DFT results

Crystal  Space group  Case  Functional  Remark  Result  measured
InAl3As4  Amm2  -  HSE06  -  volume 24.2 Å³ per atom  -
BaCu2O2  I41/amd  -  B3LYP  -  theoretical smallest direct gap 3.165 eV  -
CaCuGeSi₂  I4mm, no. 107  -  PET-OMat-S (machine-learned potential)  -  volume 18.0 Å³ per atom  -
Nb6AlBi  Pm-3  -  HSE06  -  density of states within about 0.2 eV of the Fermi level 0.989 states/eV per atom  -
LuScCu₂O₂Te₂  P4mm, no. 99  -  HSE06  -  volume 17.5 Å³ per atom  -
NiPtGeO6  Cm  -  PBEsol  -  hole mass (harmonic mean over directions) 2.799 m_e  -
CsY₂TlTe₄  P6̄m2, no. 187  -  SCAN  -  mean electron effective mass 0.55 electron masses  -
B-Ta2O5  C2/c  at 3 GPa  HSE06+BSE  -  binding energy of the lowest direct exciton 0.528 eV; energy of the lowest bright exciton 4.472 eV; refractive index at 589 nm with excitons 2.415  Ta2O5 (phase not stated) at ambient pressure: refractive index = 2.28 (at 400 nm)
Cs₃AuCl₂  I4/mmm, no. 139  -  PBEsol  -  elastic constant C13 3.92 GPa; elastic constant C33 31.27 GPa; elastic constant C44 3.27 GPa; Poisson's ratio (Hill average) 0.301; longitudinal speed of sound in a polycrystal 2.188 km/s; transverse speed of sound in a polycrystal 1.167 km/s  -
MgRuPdIn  F4̄3m, no. 216  biaxial ε_∥ = -2.4%, (111) plane  r2SCAN+D3(BJ)  -  density of states within about 0.2 eV of the Fermi level 0.371 states/eV per atom; mean Fermi velocity 6.241 10⁵ m/s; energy relative to the unstrained cell 18.62 meV/atom; mean in-plane stress, positive in tension -8.153 GPa  -
SiO₂ (silica)  Ibam, no. 72  under uniaxial strain of -2.4% in the [100] direction  Tersoff (force field)  -  energy relative to the unstrained cell 1.725 meV/atom; uniaxial stress, positive in tension -1.560 GPa  -
Ge₃Al₅  Cmmm, no. 65  -  r2SCAN  -  density 4.357 g/cm³; mean distance to the nearest neighbour 2.750 Å; lattice constant a 7.417 Å; lattice constant b 8.702 Å; lattice constant c 4.166 Å; mean distance from the Ge site to its 12 nearest neighbours 2.906 Å  -
ordered Ga₀.₄Al₀.₆P₀.₈As₀.₂  Imm2, no. 44  biaxial ε_∥ = -2.4%, (010) plane  LDA  -  theoretical band gap 0.93 eV  -
ordered NaHf₀.₅Zr₁.₅N₃  Cm, no. 8  -  HSE06  -  theoretical band gap 2.85 eV  -
BaAu2GaGe  I-4m2  -  r2SCAN  -  formation energy -0.55 eV per atom  -
Cd₂SnSe₄  I4̄2m, no. 121  -  PBEsol  -  hole mass (harmonic mean over directions) 0.252 m_e; shear modulus (Hill average) 12.60 GPa; Young's modulus (Hill average) 32.46 GPa; elastic constant C11 35.28 GPa; elastic constant C12 15.35 GPa; elastic constant C13 23.51 GPa  -
ordered AlAs₀.₅Sb₀.₅  R3m, no. 160  -  LDA  without LO-TO splitting  highest zone-center phonon frequency 361 cm⁻¹  -
Ta₂NbGa₂  P4/mbm, no. 127  -  PET-OMAD-S (machine-learned potential)  -  shear modulus (Hill average) 101.3 GPa; Young's modulus (Hill average) 255.6 GPa; elastic constant C11 294.6 GPa; elastic constant C12 132.2 GPa; elastic constant C13 121.0 GPa; elastic constant C33 270.6 GPa  -
KYSe₂  P3̄m1, no. 164  -  PBEsol  -  volume 28.4 Å³ per atom  -
CsCl₂  I4/mmm, no. 139  -  PBEsol+D4  -  lowest optical phonon at the zone centre (negative if imaginary) 21.31 cm⁻¹; mean electronic relative permittivity 3.360; long-wavelength refractive index (mean over directions) 1.833; birefringence (extraordinary less ordinary index) 0.722  -
scheelite scandium vanadate  -  biaxial ε_∥ = -1.5%, (001) plane  PBEsol+U  -  energy relative to the unstrained cell 5.567 meV/atom; mean in-plane stress, positive in tension -5.548 GPa  -
TaAg₂Cu₃  P4mm, no. 99  P = 4 GPa  PET-MAD-S 1.6 (machine-learned potential)  -  volume 14.0 Å³ per atom  -
BaPdRhGe₂  I4̄m2, no. 119  lattice fixed to that of BaCoRhGe₂  PBEsol  -  density of states within about 0.2 eV of the Fermi level 0.641 states/eV per atom; Drude plasma energy (mean over directions) 4.088 eV; Drude plasma energy (in the basal plane) 3.806 eV; Drude plasma energy (along c) 4.599 eV; resistivity times mean free path, ρλ (mean over directions) 14.16 10⁻¹⁶ Ω m²; resistivity times mean free path, ρλ (in the basal plane) 14.48 10⁻¹⁶ Ω m²  -
Y₃InN  Pm3̄m, no. 221  +2.25% biaxial (001) strain at constant perpendicular cell length  WC  -  density of states within about 0.2 eV of the Fermi level 0.424 states/eV per atom  -
Ta4Zr2C3  P31m  on the lattice of Ta4Nb2C3  PBEsol  -  density of states within about 0.2 eV of the Fermi level 0.690 states/eV per atom  -
BaZn₂O₃  Immm, no. 71  -  r2SCAN+D3(BJ)  -  theoretical band gap 2.12 eV  -
ordered AgGaS₁.₅Te₀.₅  C2, no. 5  biaxial ε_∥ = -0.75%, (010) plane  revPBE0  -  volume 24.2 Å³ per atom  -
CoAlGe  P4/nmm, no. 129  -  PBEsol+SOC  -  net magnetic moment 0.15 μB per atom  -
NbW2AlN4  P3m1  -  PET-OMat-S (machine-learned potential)  -  lowest optical phonon at the zone centre (negative if imaginary) 42.09 cm⁻¹  -
Cs₂BaCaZnSe₄  Cm, no. 8  -  r2SCAN+D3(BJ)  -  mean electron effective mass 0.32 electron masses  -
ScSbSe  I4/mmm, no. 139  lattice fixed to that of ScAsSe  HSE06  -  lowest optical phonon at the zone centre (negative if imaginary) -33.06 cm⁻¹  -
BaCuZnSn  R3m  -  HSE06  -  volume 26.4 Å³ per atom  -